Computed values

Task: estimate the HISS result for a germanium vacancy close to the Ge(001)/SiO2 interface (in Ge, d = 4.9 Å from interface 1, site CN = 4 (Ge), E_F − E_V(Ge) = 0, referenced to Ge) (remark: one site in one model; a nearby site is lower; a lower state of another sort isn't counted; not checked against measurements).
Answer: ΔH_f (q = -4) 6.64 eV

Task: estimate the HSE06 result for a defect pair of Ca substituting for Al and Zr substituting for Al (Ca_Al–Zr_Al) in wurtzite AlN (space group P63mc) (energetically preferred configuration in each charge state) (remark: not checked against measurements).
Answer: formation energy change ΔE_form of the defect in charge state 0 for a -1.5% hydrostatic change in cell volume 410 meV, formation energy change ΔE_form of the defect in charge state 0 for a +1.5% hydrostatic change in cell volume -400 meV, strain-induced shift in formation energy under -2% in-plane biaxial strain on (001), charge state q = 0 1007 meV, strain-induced shift in formation energy under +2% in-plane biaxial strain on (001), charge state q = 0 -1034 meV, strain-induced shift in formation energy for the lowest-energy defect orientation, uniaxial stress along [100], -1% strain, q = 0 177 meV and strain-induced shift in formation energy for the lowest-energy defect orientation, uniaxial stress along [100], +1% strain, q = 0 -188 meV